| Formula | System | Method | Remark | Result |
|---|---|---|---|---|
| dimerized Si(100) (2×1) with a monolayer of H, one on each dimer atom | O atom (in C6H14O3V; bonded to C and V; one of 2 alike) of the adsorbed product of the step Si-H* + VO(OiPr)3 → Si-VO(OiPr)2* + iPrOH, coverage 0.85 × 10¹⁴ cm⁻² | PBEsol ΔSCF on r2SCAN+rVV10 geometries | its lab check passed, but had no case like this; the product may have lower forms; less sure, as electrons probably drifted into a level that the hole pulls down | BE(O 1s) relative to E_vac of the surface prior to adsorption (single-line experimental calibration) 536.30 eV |
| solute Sn at the coherent Ir(111)/Ru(0001) heterointerface | one impurity atom per 0.77 nm², near-coincidence match of 1:1 surface cells, in-plane rotation 0°, misfit accommodated by straining the ruthenium 0.5% and 0.5% | PBEsol | not checked against measurements; an idealized interface, with no sites tried inside the Ru | energy change on moving the solute from a substitutional site in bulk Ir to the most stable segregation site -0.05 eV |
| amorphous Ga-Zn oxide (Ga:Zn = 2:1) | Ga atom (bonded to 5 O; 3.85 Å from the defect) at an O vacancy (charge 0; the missing O was bonded to 2 Ga and 1 Zn; nearest metals Ga at 1.4 Å, Ga at 1.5 Å, Zn at 2.1 Å, Zn at 3.1 Å and Ga at 3.1 Å) | HSE06 on r2SCAN geometries | such values missed their lab check; a learned potential made the glass | ⁷¹Ga QCC (C_Q) 15.1 MHz |
| A-lanthanum oxide | C substituting for La, spin-polarized, total moment 0 μB at charge state +1 and 1 μB at charge state 0 | HSE06 | one charge is never the lowest (negative U) | ΔQ (+1/0) 3.48 amu^½ Å; largest atomic displacement between the +1 and 0 charge states 0.19 Å |